DFT results

AgInSnTe₄ (I4̄, tetragonal)
functional: r2SCAN+rVV10 and r2SCAN
remark: signs depend on the cell's orientation
piezoelectric strain coefficient (d14): 5.6 pC/N
piezoelectric strain coefficient (d15): 5.9 pC/N
piezoelectric strain coefficient (d31): 5.5 pC/N
piezoelectric strain coefficient (d36): 7.5 pC/N

Mg₂Sn₂As₃P (C2, monoclinic)
functional: r2SCAN+rVV10 and r2SCAN
remark: signs depend on the cell's orientation
piezoelectric strain coefficient (d14): -1.3 pC/N
piezoelectric strain coefficient (d16): 2.5 pC/N
piezoelectric strain coefficient (d21): 0.9 pC/N
piezoelectric strain coefficient (d22): 0.5 pC/N
piezoelectric strain coefficient (d23): -1.7 pC/N
piezoelectric strain coefficient (d25): -1.0 pC/N

TeSe3O (P1)
functional: r2SCAN+rVV10 and r2SCAN
remark: signs depend on the cell's orientation
piezoelectric strain coefficient (d11): 63.6 pC/N
piezoelectric strain coefficient (d12): -6.0 pC/N
piezoelectric strain coefficient (d13): -14.5 pC/N
piezoelectric strain coefficient (d14): -22.0 pC/N
piezoelectric strain coefficient (d15): 11.8 pC/N
piezoelectric strain coefficient (d16): -26.5 pC/N

trigonal Mn₃B₇O₁₃F boracite
functional: r2SCAN+U and HSE06
remark: signs depend on the cell's orientation
piezoelectric strain coefficient (d15): -1.8 pC/N
piezoelectric strain coefficient (d22): 1.2 pC/N
piezoelectric strain coefficient (d31): -0.4 pC/N
piezoelectric strain coefficient (d33): 2.8 pC/N

ZnGaAlTe3Se (P1)
functional: r2SCAN+rVV10 and r2SCAN
remark: signs depend on the cell's orientation
piezoelectric strain coefficient (d11): -0.7 pC/N
piezoelectric strain coefficient (d12): 0.4 pC/N
piezoelectric strain coefficient (d13): 0.3 pC/N
piezoelectric strain coefficient (d14): -1.6 pC/N
piezoelectric strain coefficient (d15): -1.4 pC/N
piezoelectric strain coefficient (d16): 0.1 pC/N

MgHgS2 (Pmc21)
functional: r2SCAN meta-GGA
remark: signs depend on the cell's orientation
piezoelectric strain coefficient (d15): 22.1 pC/N
piezoelectric strain coefficient (d24): 15.4 pC/N
piezoelectric strain coefficient (d31): 6.3 pC/N
piezoelectric strain coefficient (d32): 6.0 pC/N
piezoelectric strain coefficient (d33): -10.7 pC/N

CuHg₂AlTe₄ (Pmn2₁, orthorhombic)
functional: r2SCAN+rVV10 and r2SCAN
remark: signs depend on the cell's orientation
piezoelectric strain coefficient (d15): 6.2 pC/N
piezoelectric strain coefficient (d24): 4.3 pC/N
piezoelectric strain coefficient (d31): 1.9 pC/N
piezoelectric strain coefficient (d32): 2.0 pC/N
piezoelectric strain coefficient (d33): -2.3 pC/N

Gd7LuO12 (I212121)
functional: r2SCAN and HSE06
remark: signs depend on the cell's orientation
piezoelectric strain coefficient (d14): 0.0 pC/N
piezoelectric strain coefficient (d25): 0.0 pC/N
piezoelectric strain coefficient (d36): 0.2 pC/N